First-principles data

At the DFT-r2SCAN level, the Sn-N pair (Sn_{Hf}–N_{O}) in m-hafnium oxide (charge state -1, at the O site coordinated by 4 Hf at 2.14–2.25 Å) (remark: such values missed their lab check) shows a ΔEB(O 1s) w.r.t. perfect bulk (initial-state approx., 1 atom, 5.0 Å from defect center) of -0.30 eV.
At the DFT-r2SCAN level, the S-Mg pair (S_{O}–Mg_{Si}) in quartz (silica) [P3221, No. 154] (q = +2) (remark: such values missed their lab check) shows a ΔEB(O 1s) w.r.t. perfect bulk (initial-state approx., 1 atom, 1.3 Å from defect center) of 3.48 eV, a ΔEB(O 1s) w.r.t. perfect bulk (initial-state approx., 1 atom, 1.6 Å from defect center) of 3.50 eV, a ΔEB(O 1s) w.r.t. perfect bulk (initial-state approx., 1 atom, 1.8 Å from defect center) of -0.12 eV, a ΔEB(Si 2p) w.r.t. perfect bulk (initial-state approx., 1 atom, 2.7 Å from defect center) of 2.30 eV, a ΔEB(Si 2p) w.r.t. perfect bulk (initial-state approx., 1 atom, 3.0 Å from defect center) of 1.93 eV and a ΔEB(Si 2p) w.r.t. perfect bulk (initial-state approx., 1 atom, 3.1 Å from defect center) of 2.16 eV.